Simulation summary

transition-state theory on ωB97M-V//r²SCAN+rVV10 predicts that bis(ethylcyclopentadienyl)ruthenium adsorbed on NH2/OH/NH-terminated amorphous Si2N2O (1.7, 3.4 and 3.4 groups/nm², respectively) (surface cell area 1.18 nm², p = 10 Pa) (remark: not checked against measurements; one patch of a glass that a learned potential made; the slab has a lower form) has a log10 of the equilibrium fractional coverage of the molecular (non-dissociated) precursor state at 250 °C, ignoring its reactions of -4.3. transition-state theory on optB88-vdW//r²SCAN+rVV10 predicts that (dimethylamino)trimethylsilane adsorbed on clean Mo(110) surface (surface cell area 1.12 nm², p = 10 Pa) (remark: not checked against measurements) has a log10 of the equilibrium fractional coverage of the molecular (non-dissociated) precursor state at 250 °C, ignoring its reactions of -3.6.